Calculated properties

With GGA-PBEsol, we obtain for Ru_2 cluster on an h-BN monolayer (prior to any reaction with the substrate) (remark: the same calculation in r2SCAN+rVV10 missed its lab check) an energy of the heaped or upright form less the flat-lying form of 0.42 eV.
Calculations on a 4-atom Ir cluster on bare NiAl(110) (unreacted with the surface) with RPBE (remark: the same calculation in r2SCAN+rVV10 missed its lab check; a larger cell may hold a lower, longer shape; rests on an intact structure that is metastable against reacting with the surface) yield an energy of the heaped or upright form less the flat-lying form of 0.97 eV.
With r²SCAN+rVV10, we obtain for Ir_3 cluster on uncovered β-Mo<sub>2</sub>N(001) (prior to any reaction with the substrate) (remark: this method missed its lab check; rests on an intact structure that is metastable against reacting with the surface; the slab's magnetism may be an artefact) an energy of the heaped or upright form less the flat-lying form of 0.16 eV.
With r²SCAN+rVV10, we obtain for an adsorbed ruthenium cluster of 2 atoms on single-layer MoS<sub>2</sub> (prior to any reaction with the substrate) (remark: this method missed its lab check; a much lower form may have been missed; rests on an intact structure that is metastable against reacting with the surface) an energy of the heaped or upright form less the flat-lying form of 1.84 eV.
With GGA-PBEsol, we obtain for Sb_4/α-Al<sub>2</sub>O<sub>3</sub>(0001) (clean surface) (prior to any reaction with the substrate) (remark: the same calculation in r2SCAN+rVV10 missed its lab check; the flat form isn't level) an energy of the heaped or upright form less the flat-lying form of -0.49 eV.
With RPBE, we obtain for Pt_3 on clean TaC(100) (prior to any reaction with the substrate) (remark: the same calculation in r2SCAN+rVV10 missed its lab check) an energy of the heaped or upright form less the flat-lying form of 0.11 eV.
With GGA-PBEsol, we obtain for Ni_4 cluster on the clean Ti-terminated TiN(111) surface (prior to any reaction with the substrate) (remark: the same calculation in r2SCAN+rVV10 missed its lab check; the slab's magnetism may be an artefact) an energy of the heaped or upright form less the flat-lying form of 1.81 eV.
Calculations on 2-atom Ag cluster on CH<sub>3</sub>-covered Si(111) with full coverage of one CH<sub>3</sub> on each top-layer Si atom (prior to any reaction with the substrate) with rev-vdW-DF2 (remark: the same calculation in r2SCAN+rVV10 missed its lab check; may include a change of the surface itself; the flat form may be barely stable, or a saddle) yield an energy of the heaped or upright form less the flat-lying form of -0.08 eV.
With GGA-PBEsol, we obtain for 2-atom Ir cluster on the Ag(111) surface (prior to any reaction with the substrate) (remark: the same calculation in r2SCAN+rVV10 missed its lab check) an energy of the heaped or upright form less the flat-lying form of 1.69 eV.
With r²SCAN+rVV10, we obtain for 4-atom Ir cluster on the Cu(111) surface (prior to any reaction with the substrate) (remark: this method missed its lab check; a larger cell may hold a lower, longer shape) an energy of the heaped or upright form less the flat-lying form of 1.86 eV.
Calculations on a 5-atom Mg cluster on bare distorted cubic TaN(100) (prior to any reaction with the substrate) with r²SCAN+rVV10 (remark: this method missed its lab check; a larger cell may hold a lower, longer shape; the slab's magnetism may be an artefact; a soft, vacancy-free slab, unlike the real crystal) yield an energy of the heaped or upright form less the flat-lying form of 0.70 eV.
With r²SCAN+rVV10, we obtain for a 6-atom Sn cluster on bare MgO(100) (unreacted with the surface) (remark: this method missed its lab check; the flat form isn't level) an energy of the heaped or upright form less the flat-lying form of -0.86 eV.
Calculations on a 3-atom Rh cluster on bare RuO2(110) (unreacted with the surface) with RPBE (remark: the same calculation in r2SCAN+rVV10 missed its lab check; the slab's magnetism may be an artefact; its magnetic state differs between methods) yield an energy of the heaped or upright form less the flat-lying form of 0.72 eV.
With r²SCAN+rVV10, we obtain for an adsorbed titanium cluster of 3 atoms on single-layer WS<sub>2</sub> (prior to any reaction with the substrate) (remark: this method missed its lab check; rests on an intact structure that is metastable against reacting with the surface) an energy of the heaped or upright form less the flat-lying form of 2.83 eV.
With RPBE, we obtain for 2-atom Au cluster on the Al(111) surface (prior to any reaction with the substrate) (remark: the same calculation in r2SCAN+rVV10 missed its lab check) an energy of the heaped or upright form less the flat-lying form of 1.19 eV.
With GGA-PBEsol, we obtain for Cu_5 on clean TiC(100) (prior to any reaction with the substrate) (remark: the same calculation in r2SCAN+rVV10 missed its lab check) an energy of the heaped or upright form less the flat-lying form of -0.09 eV.
Calculations on Rh_5 on clean GaN(10-10) (prior to any reaction with the substrate) with rev-vdW-DF2 (remark: the same calculation in r2SCAN+rVV10 missed its lab check; a larger cell may hold a lower, longer shape) yield an energy of the heaped or upright form less the flat-lying form of 0.36 eV.
With GGA-PBEsol, we obtain for an adsorbed Ag 3-mer on O-modified Ru(0001) (2×2 adlayer, θ = 1/4, hcp threefold sites) (prior to any reaction with the substrate) (remark: the same calculation in r2SCAN+rVV10 missed its lab check) an energy of the heaped or upright form less the flat-lying form of 0.88 eV.
With GGA-PBEsol, we obtain for a 5-atom In cluster on W(110) (unreacted with the surface) (remark: the same calculation in r2SCAN+rVV10 missed its lab check) an energy of the heaped or upright form less the flat-lying form of 0.91 eV.
Calculations on a 4-atom Au cluster on the bare, p(2×2)-reconstructed Ge(100) surface with buckled dimers (prior to any reaction with the substrate) with rev-vdW-DF2 (remark: the same calculation in r2SCAN+rVV10 missed its lab check; rests on an intact structure that is metastable against reacting with the surface; the flat form isn't level) yield an energy of the heaped or upright form less the flat-lying form of 0.40 eV.
Calculations on a 2-atom Sb cluster on monolayer WSe2 (unreacted with the surface) with rev-vdW-DF2 (remark: the same calculation in r2SCAN+rVV10 missed its lab check) yield an energy of the heaped or upright form less the flat-lying form of 0.07 eV.
With GGA-PBEsol, we obtain for a 2-atom Cu cluster on α-cristobalite SiO2(101) with 4.9 NH2 per nm² (unreacted with the surface) (remark: the same calculation in r2SCAN+rVV10 missed its lab check; may include a change of the surface itself; the surface is metastable, as it has a lower form) an energy of the heaped or upright form less the flat-lying form of 0.03 eV.
With r²SCAN+rVV10, we obtain for a 4-atom Mo cluster on Co(0001) (unreacted with the surface) (remark: this method missed its lab check) an energy of the heaped or upright form less the flat-lying form of 1.60 eV.
With GGA-PBEsol, we obtain for manganese cluster (n = 4) on a graphene support (prior to any reaction with the substrate) (remark: the same calculation in r2SCAN+rVV10 missed its lab check) an energy of the heaped or upright form less the flat-lying form of -1.00 eV.